Simulation summary

Calculations on Ti (space group P6/mmm) with optB88-vdW yield a density of states within about 0.2 eV of the Fermi level of 1.065 states/eV per atom and a mean Fermi velocity of 2.220 10⁵ m/s.